* solid K4(OSiMe3)4, molecular crystal, space group F$\bar{4}$3c, Z = 2 in the primitive cell: rev-vdW-DF2 (remark: this method missed its lab check on differences between like compounds; melting and decomposition are ignored; this method overstates metal-organics' vapor pressures, on average over tenfold; this functional's sublimation energies depend on the pseudopotentials) log10 vapour pressure (Pa) at 25 °C -11.1, log10 vapour pressure (Pa) at 175 °C -0.1, log10 vapour pressure (Pa) at 225 °C 2.0, log10 vapour pressure (Pa) at 275 °C 3.8, T$_{sub}$ at a vapor pressure of 1 Torr 501 K
* solid Bi(C3HF6O)3(py)2 (C3HF6O has SMILES [O-]C(C(F)(F)F)C(F)(F)F), P32 molecular crystal, primitive cell of 3 formula units: r2SCAN+rVV10//rev-vdW-DF2 (remark: the same calculation in rev-vdW-DF2 missed its lab check on differences between like compounds; melting and decomposition are ignored; a very soft mode may overstate the entropy and pressure) log10 vapour pressure (Pa) at 25 °C -10.4, log10 vapour pressure (Pa) at 125 °C -2.7, log10 vapour pressure (Pa) at 175 °C -0.1, log10 vapour pressure (Pa) at 225 °C 1.9, T$_{sub}$ at a vapor pressure of 1 Torr 504 K
* solid Mg(C5Me5)(C2H12B2N)(thf) (C2H12B2N has SMILES [BH3-][N+]([BH3-])(C)C), molecular crystal, space group P21/c, Z = 4 in the primitive cell: PBE0-D4//rev-vdW-DF2 (remark: the same calculation in rev-vdW-DF2 missed its lab check on differences between like compounds; melting and decomposition are ignored; this method overstates metal-organics' vapor pressures, on average over tenfold) log10 vapour pressure (Pa) at 25 °C -0.7, log10 vapour pressure (Pa) at 125 °C 3.9, log10 vapour pressure (Pa) at 175 °C 5.5, log10 vapour pressure (Pa) at 225 °C 6.7, T$_{sub}$ at a vapor pressure of 1 Torr 351 K
* solid Cu(S2CNMe2)2, molecular crystal, space group C2/c, Z = 4 in the primitive cell: r2SCAN+rVV10//rev-vdW-DF2 (remark: the same calculation in rev-vdW-DF2 missed its lab check on differences between like compounds; melting and decomposition are ignored; a very soft mode may overstate the entropy and pressure) log10 vapour pressure (Pa) at 175 °C -0.2
* solid Cr(C6H9)(C5H5)(CO)2 (C6H9 has SMILES C1=CCCC[CH-]1), molecular crystal, space group P21/c, Z = 4 in the primitive cell: r2SCAN-D4//rev-vdW-DF2 (remark: the same calculation in rev-vdW-DF2 missed its lab check on differences between like compounds; melting and decomposition are ignored; this method overstates metal-organics' vapor pressures, on average over tenfold) log10 vapour pressure (Pa) at 25 °C 0.2, log10 vapour pressure (Pa) at 50 °C 1.4, log10 vapour pressure (Pa) at 100 °C 3.3, log10 vapour pressure (Pa) at 150 °C 4.8, T$_{sub}$ at a vapor pressure of 1 Torr 340 K
* solid Rh(C6H8)(C5H4Me) (C6H8 has SMILES C1=CCCC=C1), molecular crystal, space group P21/c, 4 formula units per primitive cell, hypothetical packing copied from the Ir analogue: r2SCAN-D4//rev-vdW-DF2 (remark: the same calculation in rev-vdW-DF2 missed its lab check on differences between like compounds; melting and decomposition are ignored; this method overstates metal-organics' vapor pressures, on average over tenfold) log10 vapour pressure (Pa) at 25 °C 1.1, log10 vapour pressure (Pa) at 75 °C 3.3, log10 vapour pressure (Pa) at 125 °C 4.9, T$_{sub}$ at a vapor pressure of 1 Torr 320 K